Computed values

## H2S(ads) on TiN(111) with NH termination, one NH on every next nitrogen lattice site, associative (non-dissociative) adsorption at 1.08 nm⁻²
r2SCAN+rVV10 results
remark: an idealized termination
shortest non-bonded adsorbate H to surface H distance: 2.05 angstrom
largest Δd(S-H) on adsorption: 0.010 angstrom